At the HSE level, La₃GaO₆ (space group Cmc2₁, orthorhombic) shows a computed band-gap energy of 5.48 eV. According to r²SCAN, CuIn5Te8 (space group C2) has a modulus of rigidity (G) of 15 GPa and a Young's modulus E of 39 GPa. At the r²SCAN level, the (201) surface of NdPt2AlSi (space group P4/nmm) shows a specific surface energy of 1.41 J/m2. At the r²SCAN level, the Pd₅Se₂ (100) surface (space group C2/c, monoclinic) (slab: large) shows a meta-GGA (r2SCAN) adsorption energy for *H of -0.23 eV, a r2SCAN-calculated adsorption energy E_ads for OOH of 6.038 eV and an E_ads(H) − E_ads(OOH) (r²SCAN) of -6.26 eV. At the r²SCAN level, pseudobrookite magnesium dititanate shows a self-trapped hole level depth of 2.06 eV and a self-trapping energy E_ST of a hole of 0.593 eV. At the r2SCAN+rVV10 level, AgZn₂InS₄ (space group I-4, tetragonal) shows a formation enthalpy of -0.76 eV per atom. At the r2SCAN+rVV10 level, Sc₄GeS₃ (space group I4/mmm, tetragonal) shows a formation enthalpy of -1.89 eV per atom. At the r2SCAN+rVV10 level, copper(II) tetracyanidoborate (space group C2/m, monoclinic) shows a modulus of rigidity (G) of 9 GPa and a Young's modulus E of 23 GPa. At the r2SCAN (on a learned potential's structures, which DFT didn't relax again where its forces were small, with any size correction from that potential's own relaxations) level, ZnGaAlO4 (space group Imma) shows a hydrogen interstitial migration energy for three-dimensional diffusion of 0.531 eV. According to the study of adsorption in BEEF-vdW (on RPBE's structures), the Fe₄Pt (121) surface (space group I4/m, tetragonal) (slab: large) has a BEEF-vdW error estimate for E_ads(H) of 0.07 eV, a BEEF-vdW error estimate for E_ads(N) of 0.28 eV and a Bayesian error estimate (BEEF-vdW) for the difference in hydrogen and nitrogen adsorption energies of 0.23 eV. At the r2SCAN+U level, the Mn₅O₈ (31-1) surface (space group C2/m, monoclinic) shows an E_ad of H₂O on a metal(loid) cation of -0.95 eV, an E_ad of NH₃ on a metal(loid) cation of -1.38 eV and an adsorption energy difference (H₂O minus NH₃) at a metal or metalloid cation site of 0.43 eV. At the r2SCANh level, TlLu7Ta8O32 (space group C2) shows a net spin moment of 0.00 μB per atom. According to HSE, barium zinc oxide (space group P3₁21, trigonal) has a computed smallest direct gap of 3.95 eV. According to r2SCAN+rVV10, Cu2SnTe3 (space group Cc) has a modulus of rigidity (G) of 23 GPa and a Young's modulus E of 61 GPa. According to r²SCAN, calcium tungsten oxide (space group I4₁/a, tetragonal) has a self-trapped electron level depth of 1.87 eV, a stabilization energy due to electron self-trapping of 0.82 eV and an E_ST (electron localised on a metal or metalloid) of 0.82 eV. At the r2SCAN+rVV10 level, BeCdGe₂P₄ (space group I-4, tetragonal) shows an elongation of the crystal's equilibrium form of 1.16, a flatness of the equilibrium crystal habit of 1, a surface area fraction of the dominant form on the equilibrium crystal shape of 33 %, a mean specific surface energy of the Wulff polyhedron of 0.99 J/m2, an energy of formation of a 5 nm nanocrystal of -0.054 eV per atom and a Wadell sphericity of the Wulff polyhedron of 0.95.